Simulation summary

HSE06 predicts that the (101) surface plane of HfMoN (space group P4/nmm) (d<sub>slab</sub> = 8.8 Å) has a theoretical E<sub>gap</sub> of 0.00 eV.
HSE06+D3(BJ) predicts that Ti<sub>3</sub>NbS<sub>8</sub> (space group P-3m1) has a theoretical E<sub>gap</sub> of 0.00 eV.
HSE06 gives the (100) surface plane of Ni<sub>7</sub>GaP<sub>2</sub> (space group I4/mmm) (d<sub>slab</sub> = 3.6 Å) a theoretical E<sub>gap</sub> of 0.00 eV.
BEEF-vdW gives the (11-20) surface plane of CaNbO<sub>3</sub> (space group R3c) (d<sub>slab</sub> = 5.6 Å) a theoretical E<sub>gap</sub> of 0.00 eV.
HSE06 gives the (110) surface plane of Y<sub>5</sub>Ir<sub>4</sub>Ni (space group P4/mmm) (d<sub>slab</sub> = 4.7 Å) a theoretical E<sub>gap</sub> of 0.00 eV.
Experiment gives GeO2 (P3121) a band gap of 6.6 eV (hexagonal, quartz type). HSE06 predicts that alpha-quartz GeO<sub>2</sub> (space group P3<sub>1</sub>21) has a theoretical E<sub>gap</sub> of 5.48 eV.
LDA predicts that SnBiTe<sub>3</sub> (space group P-31m) has a theoretical E<sub>gap</sub> of 0.00 eV.
WC gives CaZn<sub>2</sub>Sn<sub>2</sub> (space group I4/mmm) a theoretical E<sub>gap</sub> of 0.00 eV.
HISS+SOC gives ScNbFeGe2 (space group C2/m) a theoretical E<sub>gap</sub> of 0.00 eV.
PBEsol+D3 gives the (001) surface plane of Sr<sub>3</sub>GeO (space group Pnma) (d<sub>slab</sub> = 10.6 Å) a theoretical E<sub>gap</sub> of 0.26 eV.
HSE06 gives the (100) surface plane of Ag<sub>2</sub>GeS<sub>2</sub>Te (space group Imm2) (d<sub>slab</sub> = 6.2 Å) a theoretical E<sub>gap</sub> of 1.52 eV.
r²SCAN gives the (110) surface of AuAg5 (space group P4/mmm) (8.1 Å film) a theoretical E<sub>gap</sub> of 0.00 eV.
MS0 predicts that the (010) surface plane of NbW<sub>2</sub>Mo (space group Immm) (d<sub>slab</sub> = 6.7 Å) has a theoretical E<sub>gap</sub> of 0.00 eV.
SOGGA11-X predicts that ZnPb3S4 (space group P-1) has a theoretical E<sub>gap</sub> of 2.77 eV.
PBEsol predicts that the (100) surface plane of Ba<sub>2</sub>OHI (space group C2/m) (d<sub>slab</sub> = 18.2 Å) has a theoretical E<sub>gap</sub> of 3.00 eV.
HSE12 gives the (11-20) surface plane of Mo<sub>4</sub>C<sub>3</sub> (space group R3m) (d<sub>slab</sub> = 4.5 Å) a theoretical E<sub>gap</sub> of 0.00 eV.
HSE06 gives the (11-20) surface plane of Y<sub>4</sub>N<sub>3</sub> (space group R-3m) (d<sub>slab</sub> = 6.9 Å) a theoretical E<sub>gap</sub> of 0.00 eV.
LDA predicts that Bi2TeSeS (space group C2/m) has a theoretical E<sub>gap</sub> of 0.31 eV.
DSH gives Ag<sub>3</sub>TeSe<sub>3</sub>Br (space group R3m) a theoretical E<sub>gap</sub> of 2.12 eV.
r²SCAN gives a (010) film of ScAlO3 (about 8 Å thick (on the ordered crystal's own axes), with Ga for the outermost Sc) a theoretical E<sub>gap</sub> of 3.43 eV.
r2SCAN+rVV10 predicts that the (010) surface plane of TaNiP (space group Pnma) (d<sub>slab</sub> = 7.1 Å) has a theoretical E<sub>gap</sub> of 0.00 eV.
HSE06 gives MgHfAs<sub>2</sub> (space group R-3m) a theoretical E<sub>gap</sub> of 0.00 eV.
evGW@r2SCAN gives Cs<sub>3</sub>TlGa<sub>2</sub>O<sub>6</sub> (space group C2/m) a theoretical E<sub>gap</sub> of 3.40 eV.
PBEsol predicts that the (001) surface plane of NaCl-type CeO (d<sub>slab</sub> = 7.4 Å) has a theoretical E<sub>gap</sub> of 0.00 eV.